Calculated properties

amorphous oxide with a metal composition of In:Ga:Zn = 3:1:1, H atom (neighbours In at 1.80 Å (which has 5 O), In at 2.17 Å (5 O); nearest O at 2.46 and 2.72 Å) at interstitial H (charge -1; as H on metal; nearest metals In at 1.8 Å, In at 2.2 Å, Ga at 2.9 Å, In at 3.0 Å and Zn at 3.7 Å) by HSE06 on r²SCAN geometries (remark: such values missed their lab check, which had only other elements; a learned potential made the glass; usually not the lowest form at this charge; includes a lasting rearrangement of the glass) -> nuclear quadrupole coupling constant C_Q of ²H 0.044 MHz, EFG asymmetry parameter η 0.37
oxygen vacancy with 2 neighboring O replaced by 2 N near the interface between amorphous SiO2 and amorphous InGaZnO4 (model 2), 1.3 Å into the a-InGaZnO4 from interface 2 by TASK (remark: one site in one model; a metastable level in HSE06; the glass itself may hold the carrier; a nearby site is lower; a lower state of another sort isn't counted; the defect moves or rebonds away from this site; includes a wider rearrangement of the stack; an unsure charge correction; the same calculation in HSE06 missed its lab check) -> trap energy E_T − E_V for the +3/+2 transition, with respect to the a-InGaZnO4 valence band 0.75 eV
gas-phase dissociative electron attachment e⁻ + SiMe3(NHtBu) → SiMe3 + NHtBu⁻ by ωB97M-V//ωB97X-D3(BJ) (remark: not checked against measurements) -> thermodynamic threshold (T = 0 K) 3.72 eV
the gas-phase dissociative ionization e⁻ + SiMe2(vinyl) → SiMe2⁺ + C2H3 + 2 e⁻ by ωB97M-V//ωB97X-D3(BJ) (remark: not checked against measurements) -> thermodynamic threshold (T = 0 K) 10.74 eV
gaseous NbO, name: niobium monoxide by PBE0-D3(BJ)//ωB97X-D3(BJ) (remark: the doublet is spin-contaminated, so the true gap may differ much) -> electronic energy difference E(doublet) − E(quartet) 0.58 eV
α-Al2O3 [R-3c], (N_O–Si_Al) defect complex, charge 0, atom: Si with 1 N at 1.72 Å and 5 O at 1.79 to 1.97 Å, part of the defect by DFT (r2SCAN) -> ground-state Bader charge of Si 3.16 e
a rearranged form of bare monoclinic HfO2(001), after adsorbing 5.7 HF per nm², 1.05 nm² cell by r²SCAN+rVV10 (remark: a rebuilt layer, which a real surface needn't reach) -> mean net atomic charge (Bader) of added F with 2 Hf neighbors -0.77 e, mean F-Hf bond length for added F bonded to 2 Hf 2.142 Å
the reaction Ir(CH2CHCHCH2)Cp(g) + 9 HCOOH(g) → Ir(s) + 18 CO(g) + 29/2 H2(g) by optB88-vdW//rev-vdW-DF2 (remark: this method missed its lab check, putting depositions too far uphill) -> electronic energy change of the reaction, ΔE 18.82 eV, Gibbs free energy of reaction at 200 °C and 1 bar partial pressure of each gas 0.17 eV, Gibbs free energy of reaction at 300 °C and 1 bar partial pressure of each gas -2.93 eV, Gibbs free energy of reaction at 400 °C and 1 bar partial pressure of each gas -6.06 eV
Al3Y [P63/mmc], Al on Y's site paired with one Y vacancy by r²SCAN + transition-state theory with r²SCAN vibrations (remark: this method missed its lab check on diffusion in compounds) -> log10(D_defect,c / cm² s⁻¹) at 300 °C -27.6
H_i in amorphous InGaZnO4 generated with a cooling rate of 270 K/ps, 168-atom supercell, sample 2 by hybrid DFT (HSE06) (remark: a learned potential made the glass; the activation energy is too high, to judge by measurements) -> long-range migration enthalpy E_m from the ground-state site, q = +1 1.47 eV
amorphous Si3N4 with 4.3 NH2 and 4.3 NH per nm², pinacolborane adsorbed, 1.16 nm² cell by transition-state theory on HSE06-D3(BJ)//r²SCAN+rVV10 (remark: not checked against measurements; one patch of a glass that a learned potential made; the slab has a lower form) -> Arrhenius E_a for molecular desorption at 250 °C 0.91 eV, log10(k_des/s⁻¹) for molecular desorption at 150 °C 7.5, log10(k_des/s⁻¹) for molecular desorption at 250 °C 9.6, log10(k_des/s⁻¹) for molecular desorption at 350 °C 11.0, log10(k_des/s⁻¹) for molecular desorption at 450 °C 12.0
diamond cubic Si [Fd-3m], S on Si's site next to a vacancy of Si, net spin 1 μB at charge +1 and 0 μB at charge 0 by hybrid DFT (HSE06) (remark: the spin is unsure) -> total mass-weighted distortion ΔQ (+1/0) 4.20 amu^½ Å, maximum ionic displacement between the +1 and 0 charge states 0.42 Å
ionizing electron–B2(OH)4 collision producing HOBB(OH)2 + OH⁺ + 2e in the gas phase, parent molecule: tetrahydroxydiboron by PBE0-D3(BJ)//ωB97X-D3(BJ) (remark: not checked against measurements) -> thermodynamic threshold (T = 0 K) 19.08 eV
HCN adsorption complex on clean Cu(111), adsorbed as the whole molecule, 1.14 per square nanometre by vdW-DF2 (remark: the same calculation in r2SCAN+rVV10 missed its lab check) -> ΔE_ads (negative means binding) -0.15 eV
gas-phase protolysis Ru(EtCp)(dmpd) + CH3OH → Ru(CH3O)(EtCp) + Hdmpd, Hdmpd: 2,4-dimethyl-1,3-pentadiene, dmpd: 2,4-dimethylpentadienyl by transition-state theory with Eckart tunneling on ωB97M-V//ωB97X-D3(BJ) (remark: this method missed its lab check on rates) -> base-10 logarithm of the limiting high-pressure rate constant k_∞ in cm³ molecule⁻¹ s⁻¹ at 100 °C -30.3, base-10 logarithm of the limiting high-pressure rate constant k_∞ in cm³ molecule⁻¹ s⁻¹ at 200 °C -25.3, base-10 logarithm of the limiting high-pressure rate constant k_∞ in cm³ molecule⁻¹ s⁻¹ at 300 °C -23.0, base-10 logarithm of the limiting high-pressure rate constant k_∞ in cm³ molecule⁻¹ s⁻¹ at 400 °C -21.7
interstitial H2O (molecular or as 2 OH) in a-In-Ga-Zn-O with In:Ga:Zn = 4:1:1, at a site beside a void where it rests at charge 0 as two hydroxyls, with O bonded to In at 2.25 Å, In at 2.28 Å, In at 2.46 Å, and O bonded to In at 2.30 Å, In at 2.36 Å, In at 2.43 Å, In at 2.55 Å by HISS (remark: a learned potential made the glass; not checked against measurements, and a related check on crystals missed; one site in one model) -> ΔE(molecule → 2 OH) -1.45 eV
one excess K atom in amorphous carbon hydrogenated to 36 at.% H, E_F = E_g/2 above the VBM by r²SCAN+rVV10 on r²SCAN geometries (remark: not checked against measurements; the glass is a bond-switching model) -> most stable charge state 1 e
wurtzite AlN co-doped with Ga (4.17% of cation sites) and Y (4.17% of cation sites), fully relaxed, single Al44Ga2Y2N48 SQS by DFT-PBEsol (remark: the same calculation in r2SCAN+rVV10 missed its lab check) -> in-plane optical dielectric constant (perpendicular to c) 4.75, high-frequency dielectric constant parallel to the c axis 4.95
Ge [Fd-3m], Ge knock-on, single 27.1 eV recoil along [0.69 1 -0.38] in a 144-atom cell at 0 K, 4-fold Ge coordination, launched 54° from the vector to a bonded neighbour, initial line of flight passing 1.3 Å from the Ge atom 4.5 Å ahead by DFT (r2SCAN) (remark: not checked against measurements; may depend on the cell's size, as an interstitial ended nearer an image of its vacancy) -> E_stored (relaxed defect configuration) 6.22 eV
one Sb atom on free-standing pristine monolayer 1H-MoTe2, where it lands by r²SCAN+rVV10 (remark: this method missed its lab check) -> magnitude of z relative to the sheet midplane 4.40 Å
gas-phase reaction BiH2(NHtBu) → BiH2(NH2) + Me2C=CH2 by CCSD(T)//PBE0-D3(BJ) (remark: not checked against measurements) -> ΔH‡_298K for a single step 249.4 kJ/mol
gas-phase dissociation GeH2(OH)⁺ → GeH2⁺ (as loosely held pieces) + OH by ωB97M-V//ωB97X-D3(BJ) (remark: not checked against measurements) -> energy of dissociation at 0 K 4.34 eV
amorphous form of In2O3, O atom (neighbours In at 2.16 Å (which has 5 O), In at 2.16 Å (5 O), In at 2.23 Å (5 O), In at 2.28 Å (5 O); 2.29 Å from the defect) at an O vacancy (charge +2; the missing O was bonded to 4 In; nearest metals In at 2.2 Å, In at 2.4 Å, In at 2.4 Å, In at 2.7 Å and In at 4.0 Å) by r²SCAN ΔSCF (remark: not checked against measurements; a learned potential made the glass; without the cell's charged background, about 0.2 eV higher per unit of positive charge) -> ΔE_B(O 1s) with respect to the pristine-film O average 0.60 eV
MgO [Fm-3m], Ca on Mg's site, neutral by DFT (r2SCAN) -> Ca–O distance to the 6 nearest O neighbors 2.22 Å, k_stretch(Ca–O) for the 6 nearest O atoms 5.1 eV/Å²
the first intermediate in the aqueous cleavage of the Si-N bond of Si(NHSiH3)2F-NHSiH3 (a cluster model of silicon nitride) by H2PO4⁻, 3 further explicit waters, etchant at 1 mol/L, associative path; at this point: adduct by ωB97M-V/SMD//B3LYP-D4 -> Wiberg bond index (WBI) for the Si-N bond to the departing group 0.71, IAO partial charge of the central Si 1.77 e, IAO partial charge of the leaving nitrogen atom -1.16 e, Wiberg bond order of the new Si–O bond 0.44
the gas-phase dissociation C2F3Br → CFBr + CF2, parent molecule: bromotrifluoroethylene by CCSD(T)//ωB97X-D3(BJ) (remark: not checked against measurements) -> 0 K bond dissociation energy 3.50 eV
HCO → CO + H (gas phase) by CCSD(T)//ωB97X-D3(BJ) (remark: not checked against measurements) -> 0 K bond dissociation energy 0.59 eV
O vacancy with one H inside, in amorphous InGaO (cation ratio In:Ga = 1:5), 6-site average, local environment 1 In + 2 Ga by hybrid DFT (HSE06) (remark: a learned potential made the glass; not checked against measurements) -> easiest single-hop barrier for hydrogen migration among the metal cations, charge state +1 1.74 eV
gaseous C2F5CH=CH2, name: 3,3,4,4,4-pentafluoro-1-butene by PBE0-D3(BJ)//ωB97X-D3(BJ) (remark: not checked against measurements; the ion is at best metastable) -> vertical detachment energy of the anion (strongly elongated geometry) 2.16 eV
the reaction CH3C(CH2)C(CH2)(CH3)O* → CH3C(CH2)(O)C(CH2)CH2* + H* on Ru(10-11) by harmonic transition-state theory on rev-vdW-DF2 (remark: this method missed its lab check on barriers) -> log10 of the forward rate constant in s⁻¹ at 200 °C 10.3, log10 of the forward rate constant in s⁻¹ at 300 °C 10.8, log10 of the forward rate constant in s⁻¹ at 400 °C 11.1, log10 k_b (s⁻¹ per site, unit coverages) at 300 °C 5.7
gas-phase dissociative electron attachment e⁻ + GaCl2(NEt2) → GaCl(NEt2) + Cl⁻ by B2GP-PLYP-D3(BJ)//ωB97X-D3(BJ) (remark: not checked against measurements) -> thermodynamic threshold (T = 0 K) 0.82 eV
regular Si-O bond near the interface of SiO2 on the polar faces of 4H-SiC, 0.1 Å into the amorphous SiO2 from interface 1, the Si face, (0001), of 4H-SiC against SiO2, total charge 0, reaction: Si-O + H2O → Si-OH + H-O by r²SCAN+rVV10 (remark: one path at one site in one model; the bonds that change differ from those named; not checked against measurements) -> energy change from the isolated neutral site and gaseous H2O to the initial state -3.17 eV, FS energy referenced to the separated reactants, neutral site and gas-phase H2O 1.84 eV